Computed values

According to r2SCAN on r2SCAN+rVV10 geometries, a freestanding (001)-oriented rutile TiO2 (P42/mnm) film 10 cation layers thick (at -2% biaxial strain, bare) (remark: not checked against measurements; these methods wrongly put other TiO2 phases below rutile) has an energy relative to the bulk rutile (P42/mnm) phase without strain of 399.8 meV per cation and an energy of the equally strained crystal that it was cut from relative to the bulk rutile (P42/mnm) phase without strain of 39.2 meV per cation.